Calculations on triclinic Au4P2S6 (P1, No. 1) with optB86b-vdW yield a calculated bandgap energy of 1.29 eV. With r2SCAN+rVV10, we obtain for MoP3S2 (P2/m) a magnetic moment per atom of 0.00 μ_B/atom. With HSEsol, we obtain for chalcopyrite CuGaTe2 (I-42d) a formation energy of -0.40 eV per atom. In experiments on it, the formation enthalpy is -168.2 kJ/mol. Calculations on tetragonal NbP (I41md, No. 109) with r²SCAN yield a density ρ of 6.44 g/cm3, an energy relative to the most stable decomposition products of -166 meV per atom, an E_coh per atom of 6.02 eV per atom and a density of states at the Fermi level of 0.05 per eV per atom. Measurements on NbP (I41md) find a density of 6.5 g/cm³ (tetragonal, 298 K).